La2RhSi3 [P6/mmm]
functional: r²SCAN
redness a* less yellowness b*: -4.0

SrTa2Si4O14 [Pc]
functional: r²SCAN
net magnetic moment: 0.00 μB per atom

LiGaTi₂O₆ [Cm]
functional: r²SCAN
electronic permittivity: 4.89
lowest optical vibration at Γ: 91 cm⁻¹
highest vibration at Γ, with the longitudinal shift: 844 cm⁻¹
lowest polar vibration: 91 cm⁻¹
static birefringence: 4.74

Ag₂Ga₂TeS₃ [C2]
functional: strained cells' stresses (r2SCAN)
longitudinal modulus, as AMSET was given it: 83 GPa

PaCoPb [F-43m], temperature: 900, bands: hse06, carriers: holes, doping: 19
functional: phonons at Γ and the response to a field (r2SCAN)
static permittivity, as AMSET was given it: 51.2
polar phonon's effective energy: 19 meV

Fe₂Pt₂O₇ [P-1]
functional: r2SCAN+U
formation energy: -1.15 eV per atom

AgGaSi₂As₄ [I-4], temperature: 300, grain: 50
functional: r²SCAN
lattice thermal conductivity in its best direction at 300 K by the Boltzmann equation in r2SCAN: 11.15 W/(m K)
mean lattice thermal conductivity with one isotope of each element at 300 K by the Boltzmann equation in r2SCAN: 10.43 W/(m K)
share of the heat-carrying phonons' scattering that is by four-phonon collisions at 300 K by the Boltzmann equation in r2SCAN: 13.1 %
free path beyond which half of the heat is carried at 300 K by the Boltzmann equation in r2SCAN: 212.0 nm
lattice thermal conductivity along a at 300 K by the Boltzmann equation in r2SCAN: 11.15 W/(m K)
lattice thermal conductivity along b at 300 K by the Boltzmann equation in r2SCAN: 11.15 W/(m K)

MgHfSb₂O₈ [Cmmm]
functional: DD-r2SCANH with spin-orbit coupling
calculated band gap: 4.78 eV

Tl₂AlTa₂VO₁₀ [Pna2₁]
functional: HSE06
calculated least direct gap: 3.58 eV
calculated band gap with spin-orbit coupling: 3.54 eV

tetragonal GeO₂
functional: r²SCAN
Fröhlich coupling α of the electrons: 1.13
binding of the electrons' large polaron: 98.9 meV
mass of the electrons' large polaron: 0.328 mₑ
Fröhlich coupling α of the holes: 2.52
binding of the holes' large polaron: 226.4 meV
mass of the holes' large polaron: 2.280 mₑ

MgMnTi₂O₆ [R3]
functional: r2SCAN+U
share of the positive part of the expansion at 300 K that modes with a negative Grüneisen parameter cancel, by r2SCAN+U: 0.00 %
mean linear thermal expansion at 300 K in the full quasi-harmonic approximation by r2SCAN+U: 8.4 10⁻⁶/K

chalcopyrite MgSiP₂
functional: r2SCANh
formation energy: -0.54 eV per atom